Calculated properties

We ran B2GP-PLYP-D3(BJ)//ωB97X-D3(BJ) on the reaction CH2FCH=CH2(g) → CHFCHCH2(g) + H(g) (parent molecule: 3-fluoropropene) (remark: not checked against measurements) and found that its bond dissociation energy at 0 K is 3.50 eV. When ZnO:Ge (P63mc, [Ge] = 1.2×10²¹ cm⁻³, 2.78% of Zn sites) (periodic dopants in charge state q = 0, undoped lattice parameters from r2SCAN, w/o SOC) is calculated with HSE06 on r2SCAN geometries (remark: this method missed its lab check), the calculated carrier-induced bandgap shift at matched electron density (undoped host, uniform neutralising background) is -0.243 eV, the optical bandgap increase of the undoped host with as many excess electrons in a homogeneous neutralizing background is 1.733 eV, the electron optical mass in the jellium-doped pure host at equal carrier density is 0.514 m_0 and the bare plasma energy of the jellium-doped host at the same electron density is 2.51 eV. We ran DFT (PBEsol) on Si randomly substituted for Nb in NbSi2 [P6222] (17% of Nb sites, equivalent to 5.8 per 100 total lattice sites) (remark: many defects may have changed form on relaxing) and found that its Fermi-level DOS per atom is 0.32 states/(eV atom). We ran r2SCAN ΔSCF on r2SCAN+rVV10 geometries on a C atom (in C9H24NO3Si, which has no bond to the surface; bonded to 2 H, O and C; 4.1 Å above the adsorbate-free surface's top heavy atom; one of 2 alike) of reacted (3-aminopropyl)triethoxysilane (turned into C9H24NO3Si (with H from the slab, with no bond to the surface)) on Ru(0001), with a full layer of H in fcc hollows (coverage 0.63 per nm²) (remark: its lab check passed, but had no case like this; other products may be lower; the hole is probably overscreened in this small cell) and found that its C 1s BE (vs. EF, one-point calibration to experiment) is 287.21 eV. We ran r2SCAN+rVV10 on tetragonal (P42/nmc) HfO2 with N on 3.12% of the anion sites and compensating vacancies on 1.56% of the O sites (clamped to the polar phase's (111) plane at 0% biaxial strain, in its own lowest orientation, Hf32O61N2 cell) (remark: the tetragonal cell is distorted, and is tetragonal only on average) and found that its mean qB(Hf) is 2.72 e, its mean qB(O) is -1.37 e and its mean qB(N) is -1.79 e. When the reaction of the F⁻ anion with GeCl3–OGeH3 (model compound for GeO2) that cleaves the Ge–O linkage in water (3 additional explicit water molecules, 1 M etchant, associative mechanism) is calculated with ωB97M-V/SMD//B3LYP-D4 (remark: this method missed its lab check), the ΔG(TS4) vs. separated reactants (Ge–O cleavage, 25 °C) is 16.8 kJ mol⁻¹ and the Gibbs free energy of the product complex relative to the separated reactants at 25 °C is -1.5 kJ mol⁻¹. We ran transition-state theory on r2SCAN+rVV10 on the reaction O-H* + GeCl4 → O-GeCl3* + HCl on methylated amorphous SiO2 (a model of SiOCH), with 2.8 Si-CH3 and 1.4 OH per nm² (1.45 nm² cell, gas at 10 Pa) (remark: this method missed its lab check on sticking probabilities; one patch of a glass that a learned potential made; the slab may have a lower form) and found that its log₁₀ of the net reaction rate per surface site (s⁻¹) at 150 °C, side reactions ignored is -7.4, its log₁₀ of the net reaction rate per surface site (s⁻¹) at 250 °C, side reactions ignored is -6.1, its log₁₀ of the net reaction rate per surface site (s⁻¹) at 350 °C, side reactions ignored is -5.2 and its log₁₀ of the net reaction rate per surface site (s⁻¹) at 450 °C, side reactions ignored is -4.5. When Hf0.5Zr0.5O2 (polar orthorhombic Pca2₁) doped with Sc on 6.25% of the cation sublattice and charge-balanced by vacancies on 1.56% of O sites (film constrained in plane to the (001) net of the polar phase, biaxially strained by -2%, own lowest-energy orientation, alloy modeled by one Hf15Zr15Sc2O63 SQS) is calculated with DFT (PBEsol) (remark: not checked against measurements), the ΔE relative to the polar Pca2_1 film is -24.3 meV per formula unit. We ran scalar-relativistic Hartree-Fock on the Sb + I system (two neutral atoms in free space) (lowest state found, referenced to the free atoms) (remark: not checked against measurements) and found that its interaction energy ΔE_int at 2.4 Å is -0.307 eV. We ran hybrid DFT (HSE06) on boron at the silicon position in 4H-SiC (4H polytype, charge 0, spin 1/2, on the hexagonal site of Si, about Cs symmetry, nucleus: C with 4 Si at 1.89 Å, 2.96 Å from the atom with the most spin, mean of 2 alike) and found that its smallest-magnitude principal value of the ¹³C hyperfine tensor is 7.11 MHz, its ¹³C hyperfine principal value A2 (intermediate in magnitude) is 7.36 MHz, its A(¹³C) principal value (largest in magnitude) is 23.5 MHz and its core-polarization contribution to the ¹³C isotropic hyperfine coupling constant is -5.82 MHz. When an O atom (bonded to 1 In, 1 Ga and 2 Zn; 3.26 Å from the defect) at interstitial H (charge -1; as a hydroxyl; nearest metals Ga at 2.5 Å, Ga at 2.6 Å, Ga at 2.9 Å, Ga at 3.0 Å and Zn at 3.2 Å) in amorphous 1:2:1 indium-gallium-zinc oxide is calculated with HSE06 on r2SCAN geometries (remark: such values missed their lab check; a learned potential made the glass; metals trap two of the electrons, and in HSE06 such forms are almost never as stable as charge +1), the ¹⁷O C_Q is -1.73 MHz. When hexagonal GaN (P63mc) in which Si substitutes for 1.39% of the N (dopant concentration 6.1×10²⁰ cm⁻³) (periodic dopants in charge state q = 0, undoped lattice parameters from r2SCAN, w/o SOC) is calculated with LAK on r2SCAN geometries (remark: not checked against measurements), the band velocity relative to the undoped band's (corrected for the array's band folding, valence band, at the level that one hole per dopant would reach) is 0.97, the unfolded valence-band spectral weight retained at the filling level for one hole per dopant atom is 67 %, the share of the band on Si (valence band, at the level that one hole per dopant would reach) is 0.2 % and the share of the band on the replaced atom before doping (valence band, at the level that one hole per dopant would reach) is 1.1 %.